formula, space group, system, theory, result, measured
dirubidium carbonate, P2_1/c, -, r2SCAN+rVV10, density 3.71 g/cm^3; energy relative to the most stable decomposition products -292 meV per atom; atomisation energy per atom 4.92 eV per atom, density = 3.47 g/cm³
LiMg2In, Pmmn, "wavelength: 250, thickness: 10", GGA-PBE, C* value in CIELAB colour space 1; solar absorption efficiency of a flat surface 23 %; T_vis (10 nm film) 14 %; photon-energy span of the hyperbolic band 0.00 eV, -
NaLiIn2, P4/mmm, -, "r2SCAN+rVV10, for the best-conducting or the mean polarisation", lowest plasmon energy (best-conducting or mean polarization) 10.63 eV, -
Li2Al3, I4_1/amd, -, r²SCAN, density 1.73 g/cm^3; energy relative to the most stable decomposition products 81 meV per atom; atomisation energy per atom 2.86 eV per atom; total DOS at the Fermi energy 0.27 per eV per atom, -
Tl6UO12, R-3, -, HSE, calculated band gap 1.42 eV, -
InZrTaN4, Ima2, -, r²SCAN, calculated band gap 1.17 eV, -
CsGeIBr2, P2_12_12_1, -, r2SCAN+rVV10, electron DOS mass 2.16 m₀; smallest principal value of the conduction-band effective mass tensor 0.28 m₀; m*e along the heaviest axis 40.9 m₀; splitting between the lowest and next conduction bands at the conduction band minimum 0.00 eV; hole density-of-states effective mass 3.56 m₀; smallest principal effective mass of holes 1.69 m₀, -
TaNi2TeSe, Pnma, -, r2SCAN+rVV10, largest plasma energy ħω_p along any direction 3.46 eV; average basal-plane plasma frequency ωpl 3.42 eV, -